Computed values

Compound  Symmetry  Theory  Magnetization M [Bohr magnetons per atom]
MnCo2PtNi4  P4/mmm  DFT-PBEsol  1.1
yttrium orthoferrite (YFeO3)  R-3c, #167  rSCAN  1.0